Calculated properties

2H-stacked WS2 (P63/mmc) in which fluorine substitutes for 1% of the sulfur atoms (impurity density 3.7×10²⁰ cm⁻³), bulk layered, fixed cell of the undoped crystal (r2SCAN+rVV10), periodic neutral dopants, mirror-only m site, SOC excluded / TASK on r2SCAN+rVV10 geometries (remark: not checked against measurements; another form is close in energy, and other methods may prefer it) / doping-induced energy shift of the lowest sublevel of the split minority-spin conduction band minimum -0.026 eV / spectral weight of the lowest minority-spin CBM-derived level 63 % / ΔE on doping, 2nd-lowest split CBM level (minority spin) 0.026 eV / spectral weight of the second-lowest CBM-derived level (minority spin) 31 %